MoHfS$_{4}$, sheet by DFT-PBEsol → average DOS within approximately ±0.2 eV of the Fermi level 0.602 states/eV per atom
PtRhW$_{6}$ (P4/mmm) by BLYP → average DOS within approximately ±0.2 eV of the Fermi level 0.962 states/eV per atom
HfAgGe (I4/mmm) by DFT (LDA) → average DOS within approximately ±0.2 eV of the Fermi level 0.255 states/eV per atom
PdBi$_{2}$ (I4/mmm) by rev-vdW-DF2 → average DOS within approximately ±0.2 eV of the Fermi level 0.413 states/eV per atom, Fermi velocity averaged over the Fermi surface 8.590 10⁵ m/s
FeSb$_{2}$ (I4/mcm), +1% [001] uniaxial strain by DFT-PBEsol → average DOS within approximately ±0.2 eV of the Fermi level 0.843 states/eV per atom, highest spin moment of any atom 1.487 μ_B, E$_{strained}$ − E$_{unstrained}$ 0.933 meV per atom, applied uniaxial stress (σ > 0 for tension) 1.532 GPa
Al$_{2}$GaSr$_{2}$Ge (Pmm2) by DFT-PBE → average DOS within approximately ±0.2 eV of the Fermi level 0.351 states/eV per atom
CuMg$_{2}$O$_{2}$Cl$_{2}$ (I4/mmm) by DFT-PBE → average DOS within approximately ±0.2 eV of the Fermi level 0.127 states/eV per atom
GaTa$_{3}$ (Cmmm), using the V$_{3}$Ga cell parameters by DFT-r2SCAN → average DOS within approximately ±0.2 eV of the Fermi level 0.636 states/eV per atom, Fermi velocity averaged over the Fermi surface 5.978 10⁵ m/s
Rh (P6$_{3}$/mmc) by DFT-r2SCAN → average DOS within approximately ±0.2 eV of the Fermi level 1.446 states/eV per atom, Fermi velocity averaged over the Fermi surface 4.281 10⁵ m/s
AlMg$_{4}$Sb (R$\bar{3}$m), using the Mg$_{4}$InSb cell parameters by DFT-r2SCAN (remark: doubtful) → average DOS within approximately ±0.2 eV of the Fermi level 0.190 states/eV per atom
NbMo$_{2}$ZrN$_{4}$ (Cmmm), using the ZrTi$_{2}$NbN$_{4}$ cell parameters by DFT-PBE → average DOS within approximately ±0.2 eV of the Fermi level 0.603 states/eV per atom
Mg2Co3Pd3C2 (P-4m2), on the lattice of Mg2Co3Ni3C2 by DFT-PBEsol → average DOS within approximately ±0.2 eV of the Fermi level 0.442 states/eV per atom